monoclinic Ta7VC4 (Pm) was studied in HSEsol, where its calculated electronic band gap equals 0.00 eV.
tetradymite-type Sb2SeTe2 was studied in vdW-DF3-opt2, where its formation energy per atom equals -0.18 eV/atom.